Calculations on the etch step (*Si)2SiCl2 → the surface without it + SiCl2(g) (SiCl2 leaving; once the site has reacted with 1 HCl) on Si(111) with every top Si atom bearing a single Cl (surface unit cell of 1.15 nm²) with transition-state theory on r2SCAN+rVV10 (remark: this method missed its lab check on barriers; includes the strain of a crowded layer; the products lie above the transition state) yield a decimal logarithm of the rate constant for surmounting the barrier (s⁻¹) at T = 25 °C of -17.6, a decimal logarithm of the rate constant for surmounting the barrier (s⁻¹) at T = 250 °C of -3.8 and a decimal logarithm of the rate constant for surmounting the barrier (s⁻¹) at T = 600 °C of 3.6. With transition-state theory on r2SCAN+rVV10, we obtain for the reaction Mg(C5H5)2(g) + H* → MgC5H5* + C5H6(g) (exchange with a surface group; the molecule's C atom bonds to the surface group's H atom, and the rest of the molecule stays on the surface) at a surface N atom on Al0.25Ga0.75N(000-1) surface with hydrogen adatoms (H on 3 of every 4 surface atoms, 1.04 nm² slab cell) (remark: not checked against measurements; crowded by its periodic images; one random arrangement of the alloy) a base-10 logarithm of the rate constant (s⁻¹) at 700 °C, with an intermediate as the initial state of 5.4, a base-10 logarithm of the rate constant (s⁻¹) at 900 °C, with an intermediate as the initial state of 6.6 and a base-10 logarithm of the rate constant (s⁻¹) at 1100 °C, with an intermediate as the initial state of 7.5. With transition-state theory on r2SCAN+rVV10, we obtain for the reaction O-SiH2(NEt2)* + N2O → O-SiH(NEt2)(OH)* + N2 (oxidant's insertion; following O-H* + SiH2(NEt2)2 → O-SiH2(NEt2)* + HNEt2; the grafted Si is bonded to one O of the surface) on α-cristobalite SiO2(101) with 4.9 single silanols per nm² (1.63 nm² cell) (remark: not checked against measurements) a base-10 logarithm of the rate constant (s⁻¹) at 300 °C, with the adsorbed state as the initial state of -5.0 and a base-10 logarithm of the rate constant (s⁻¹) at 400 °C, with the adsorbed state as the initial state of -2.5. Calculations on the reaction SnCl4(g) + H* → SnCl3* + HCl(g) (exchange with a surface group; the two bonds swap partners) at a surface Ge atom next to Ge on hydrogen-terminated Si(001)-2×1 surface (surface cell area 2.36 nm²) with transition-state theory on HSE06-D3(BJ)//r2SCAN+rVV10 (remark: not checked against measurements; other bonds change too) yield a base-10 logarithm of the rate constant (s⁻¹) at 800 °C, with the adsorbed state as the initial state of 8.1 and a base-10 logarithm of the rate constant (s⁻¹) at 1000 °C, with the adsorbed state as the initial state of 8.9. Calculations on the etch step (*Ge)3GeH + HF(g) + H2O(g) → (*Ge)3GeF + H2(g) + H2O(g) (HF replacing H, with H2O as the proton's relay) on H-covered Ge(111) with one adatom bound to each topmost Ge (1.25 nm² supercell) with transition-state theory on r2SCAN+rVV10 (remark: this method missed its lab check on barriers) yield a log10 of the forward rate constant (s⁻¹) at 25 °C, starting from the adsorbed reactant of -10.4, a log10 of the forward rate constant (s⁻¹) at 250 °C, starting from the adsorbed reactant of -1.5 and a log10 of the forward rate constant (s⁻¹) at 600 °C, starting from the adsorbed reactant of 3.3. Calculations on the reaction N-GaMe2* + NH3 → N-GaMe(NH2)* + CH4 (co-reactant's ligand exchange; following N-H* + GaMe3 → N-GaMe2* + CH4; the grafted Ga is bonded to one N and one NH2 of the surface) on NH2/NH-terminated β-Si3N4(0001) (6.0 NH2 nm⁻², 6.0 NH nm⁻²) (surface cell area 1.50 nm²) with transition-state theory on rev-vdW-DF2//r2SCAN+rVV10 (remark: r2SCAN+rVV10 missed its lab check on barriers) yield a base-10 logarithm of the rate constant (s⁻¹) at 300 °C, with the adsorbed state as the initial state of 1.5 and a base-10 logarithm of the rate constant (s⁻¹) at 400 °C, with the adsorbed state as the initial state of 3.4. Calculations on the reaction SiH3* + H* → SiH2* + H2(g) (elimination from an adsorbed fragment; the group's H leaves with the other site's H, and its Si atom bonds to that site) at an atom of a step's edge and a top atom bonded to it (Si-SiH3 and C-H) on otherwise H-covered 4H-SiC(000-1) with bilayer steps (2.62 nm² cell) with transition-state theory on ωB97M-V//r2SCAN+rVV10 (remark: not checked against measurements) yield a decadic logarithm of the kinetic constant for passing over the barrier, k in s⁻¹, at 1100 °C of -1.6, a decadic logarithm of the kinetic constant for passing over the barrier, k in s⁻¹, at 1350 °C of 0.7 and a decadic logarithm of the kinetic constant for passing over the barrier, k in s⁻¹, at 1600 °C of 2.3. Calculations on the etch step *NbO + *F → NbOF(g) (the Nb is an adatom, and takes F from the terrace) on Nb(110) with 3.3 F/nm² on the terrace (surface unit cell of 1.23 nm²) with transition-state theory on r2SCAN+rVV10 (remark: not checked against measurements; the products lie above the transition state) yield a decimal logarithm of the rate constant for surmounting the barrier (s⁻¹) at T = 25 °C of 3.5, a decimal logarithm of the rate constant for surmounting the barrier (s⁻¹) at T = 250 °C of 7.7 and a decimal logarithm of the rate constant for surmounting the barrier (s⁻¹) at T = 600 °C of 9.9. With transition-state theory on r2SCAN+rVV10, we obtain for the etch step CCl4(g) → CCl (on 1 Ir) + Cl (on 1 Ir) + 2 Cl (each on 3 Ir) (CCl4 breaking its C-Cl bond) on bare iridium (111) facet (surface unit cell of 1.02 nm²) (remark: not checked against measurements; a structure isn't fully relaxed) a base-10 logarithm of the forward rate constant in s⁻¹ at 25 °C, with the adsorbed state as the initial state of 10.5, a base-10 logarithm of the forward rate constant in s⁻¹ at 250 °C, with the adsorbed state as the initial state of 11.6 and a base-10 logarithm of the forward rate constant in s⁻¹ at 600 °C, with the adsorbed state as the initial state of 12.2. With transition-state theory on rev-vdW-DF2//r2SCAN+rVV10, we obtain for the etch step *MoO + *F → MoOF(g) (the Mo is an adatom, and takes F from the terrace) on Mo(110) with 3.6 F/nm² on the terrace (surface unit cell of 1.12 nm²) (remark: not checked against measurements; the products lie above the transition state) a decimal logarithm of the rate constant for surmounting the barrier (s⁻¹) at T = 25 °C of 8.0, a decimal logarithm of the rate constant for surmounting the barrier (s⁻¹) at T = 250 °C of 10.1 and a decimal logarithm of the rate constant for surmounting the barrier (s⁻¹) at T = 600 °C of 11.2. With transition-state theory on r2SCAN+rVV10, we obtain for the reaction CH3* + H* → CH4(g) (recombinative desorption) at a threefold atom at the trench's edge and the dimer atom that it bears (Ga-CH3 and As-H) on otherwise clean GaAs(001)-β2(2×4) (2.55 nm² cell) (remark: this method missed its lab check on barriers; a higher saddle may lie on the way; the surface rearranged as it relaxed) a decadic logarithm of the kinetic constant for passing over the barrier, k in s⁻¹, at 400 °C of 0.7, a decadic logarithm of the kinetic constant for passing over the barrier, k in s⁻¹, at 550 °C of 3.0 and a decadic logarithm of the kinetic constant for passing over the barrier, k in s⁻¹, at 700 °C of 4.6. Calculations on the reaction O-AlMe(OiPr)* + H2O → O-Al(OH)(OiPr)* + CH4 (co-reactant's ligand exchange; following O-H* + AlMe2(OiPr) → O-AlMe(OiPr)* + CH4; the grafted Al is bonded to one O and one OH of the surface) on hydroxylated α-Al2O3 substrate, (0001) face, bridging OH site density 15.3 nm⁻² (surface cell area 1.37 nm²) with transition-state theory on rev-vdW-DF2//r2SCAN+rVV10 (remark: r2SCAN+rVV10 missed its lab check on barriers) yield a base-10 logarithm of the rate constant (s⁻¹) at 300 °C, with the adsorbed state as the initial state of 6.4 and a base-10 logarithm of the rate constant (s⁻¹) at 400 °C, with the adsorbed state as the initial state of 7.3. Calculations on the reaction H* + H* → H2(g) (recombinative desorption) at neighbouring atoms of two dimers in one row (Si-H and Si-H) on otherwise clean Si(001)-2×1 in which one Sb atom replaces the first atom's dimer partner (surface cell area 2.36 nm²) with transition-state theory on HSE06-D3(BJ)//r2SCAN+rVV10 (remark: r2SCAN+rVV10 missed its lab check on barriers; a bare dimer is flat rather than buckled in some state) yield a decadic logarithm of the kinetic constant for passing over the barrier, k in s⁻¹, at 400 °C of -2.5, a decadic logarithm of the kinetic constant for passing over the barrier, k in s⁻¹, at 600 °C of 1.3, a decadic logarithm of the kinetic constant for passing over the barrier, k in s⁻¹, at 800 °C of 3.7 and a decadic logarithm of the kinetic constant for passing over the barrier, k in s⁻¹, at 1000 °C of 5.4. With transition-state theory on rev-vdW-DF2//r2SCAN+rVV10, we obtain for the reaction MoO2Cl2 → MoO2Cl* + Cl* (dissociative adsorption) on bare anatase TiO2(101) (1.16 nm² cell) (remark: r2SCAN+rVV10 missed its lab check on barriers; a lower path may exist) a base-10 logarithm of the rate constant (s⁻¹) at 100 °C, with the adsorbed state as the initial state of 10.5, a base-10 logarithm of the rate constant (s⁻¹) at 200 °C, with the adsorbed state as the initial state of 10.9, a base-10 logarithm of the rate constant (s⁻¹) at 300 °C, with the adsorbed state as the initial state of 11.2 and a base-10 logarithm of the rate constant (s⁻¹) at 400 °C, with the adsorbed state as the initial state of 11.4. With transition-state theory on rev-vdW-DF2//r2SCAN+rVV10, we obtain for the etch step *PtF + *F → PtF2(g) (the Pt is an adatom, and takes F from the terrace) on Pt(111) with 0.9 F/nm² on the terrace (surface unit cell of 1.07 nm²) (remark: not checked against measurements; its electronic state is in doubt; the products lie above the transition state) a decimal logarithm of the rate constant for surmounting the barrier (s⁻¹) at T = 25 °C of 8.4, a decimal logarithm of the rate constant for surmounting the barrier (s⁻¹) at T = 250 °C of 10.0 and a decimal logarithm of the rate constant for surmounting the barrier (s⁻¹) at T = 600 °C of 10.9. With transition-state theory on r2SCAN+rVV10, we obtain for the reaction O-H* + O-ZnEt* → (O)2Zn* + C2H6 (later ligand exchange; following O-H* + ZnEt2 → O-ZnEt* + C2H6; the grafted Zn is bonded to two O of the surface) on amorphous InGaZnO4 with 6.9 OH per nm² (1.16 nm² cell) (remark: this method missed its lab check on barriers; a higher saddle may lie on the way; may be largely strain; one patch of a glass that a learned potential made) a decadic logarithm of the kinetic constant for passing over the barrier, k in s⁻¹, at 100 °C of -9.0, a decadic logarithm of the kinetic constant for passing over the barrier, k in s⁻¹, at 200 °C of -4.4, a decadic logarithm of the kinetic constant for passing over the barrier, k in s⁻¹, at 300 °C of -1.5 and a decadic logarithm of the kinetic constant for passing over the barrier, k in s⁻¹, at 400 °C of 0.6.